First-principles data

triclinic As$_3$F$_{13}$ (P1)
functional: r2SCAN+D4
ρ$_{calc}$: 3.36 g cm⁻³
energy relative to the most stable decomposition products: 8 meV/atom

rhombohedral F$_3$Pb (R$\bar{3}$)
functional: the learned potential PET-MAD, at its own relaxed structure and not DFT's
V$_{atom}$ (MLIP): 18.34 Å³ per atom
ML-potential formation energy E$_{form}$: -2.258 eV per atom
energy above competing phases from a machine-learned potential: 16 meV/atom

tetragonal Li$_4$SnS$_4$ (lithium orthothiostannate) (I$\bar{4}$), compare: structure
functional: DFT (PBE)
E$_g$ (PBE): 2.48 eV
measured: Li4SnS4 (orthorhombic, Pnma): band gap 3.54 eV

hexagonal B$_2$Be$_3$Hf (P6/mmm)
functional: DFT (PBE)
volume per atom: 9 Å³ per atom

tetragonal MnMo$_2$O$_7$ (P4$_2$/m)
functional: DFT (PBE)
heat of formation: -1.9 eV per atom

RbCoMn3O8 (R-3m)
functional: r2SCAN+rVV10
remark: the magnetic order is undecided
site magnetic moment (max.): 2.54 μB
magnetic polarization J: 0.56 T
E(lowest non-FM order) − E(FM): 0.0 meV per magnetic atom

triclinic As$_2$CrO$_7$ (P1)
functional: DFT (r2SCAN)
heat of formation: -1.5 eV per atom

Fe3Ni (P42/mmc)
functional: DFT (r2SCAN)
heat of formation: 0.0 eV per atom

triclinic Fe$_2$Ga$_3$S$_7$ (P1)
functional: r2SCAN+rVV10
magnetic moment: 0.0 μB per atom

TaNiPt (I4mm)
functional: DFT (r2SCAN)
volume per atom: 15 Å³ per atom

trigonal C$_6$Cl$_8$Mg$_3$Na$_2$ (P$\bar{3}$m1)
functional: r2SCAN+rVV10
B$_0$: 50 GPa

monoclinic AsCuF$_5$ (P2$_1$)
functional: DFT (r2SCAN)
heat of formation: -2.1 eV per atom